First-principles data

Formula, System, Method, Remark, Result
single Na impurity in organosilicate low-k glass (SiCOH) with one methyl group for each three Si, "charge state +1, averaged over the lowest-energy site in each cell", r2SCAN, the glass is a bond-switching model, Bader charge of Na 0.92 e; net spin moment 0 μB
Br in place of one Si atom 4.1 Å below the Si-terminated NbSi2(10-12) surface, -, RPBE on rescaled rev-vdW-DF2 geometries, the same calculation in rev-vdW-DF2 missed its lab check on pure metals, "substitution energy (Br taken from gaseous HBr minus ½ H2, Si returned to solid Si) 3.49 eV"
bare Ru(0001), "(cyclopentadienyl)tris(dimethylamido)hafnium adsorbed on a full inhibitor layer of diethyl sulfide (bound by Et2S → C2H5S* + C2H5*; 2.5 per nm²), 1.57 nm² cell, gas at 10 Pa", transition-state theory on rev-vdW-DF2//r2SCAN+rVV10, not checked against measurements; with estimated vibrations, "log10 of the equilibrium fractional coverage by the intact molecule, ignoring reactions (250 °C) -8.7"
individual ruthenium atom adsorbed on the (111) surface of copper under an equibiaxial compressive strain of 3%, -, transition-state theory on RPBE with r2SCAN+rVV10's prefactor, "not checked against measurements; only a scale, as the barrier is under 3 kT", rate per path of hopping in the easiest direction (25 °C) 3.8e+11 s⁻¹; rate per path of hopping in the easiest direction (100 °C) 5.1e+11 s⁻¹; rate per path of hopping in the easiest direction (250 °C) 7e+11 s⁻¹; rate per path of hopping in the easiest direction (400 °C) 8.3e+11 s⁻¹
the reaction CH3CHNHCH3* → CH3CNHCH3* + H* on Ni-terminated δ-Ni2Si(100) (axes b < a < c), -, r2SCAN+rVV10//rev-vdW-DF2, not checked against measurements, reaction energy (each species adsorbed separately) 0.33 eV
wurtzite zinc oxide, "lithium substitutional on zinc, charge state -1, free-carrier scattering neglected, defect concentration 1 × 10²⁰ cm⁻³, directionally averaged", r2SCAN + T-matrix and Boltzmann transport, this method missed its lab check on dopants that give free carriers; the defect's scattering is probably a little low, lattice thermal conductivity at 300 K (with only the defect's force-constant change) 42.6 W/(m K)
gaseous SiCl(OH2), name: aquachlorosilicon, ωB97M-V//ωB97X-D3(BJ), not checked against measurements, adiabatic electron affinity (the anion is in loosely held pieces) 1.06 eV
HF attack on a Si(OH)3-OGe(OH)3 cluster representing oxidized SiGe with Si–O bond rupture in aqueous medium, "associative pathway, 3 additional explicit waters, etchant concentration 1 mol/L", ωB97M-V/SMD//B3LYP-D4, this method missed its lab check, electronic energy of the product complex relative to the separated reactants -72.3 kJ/mol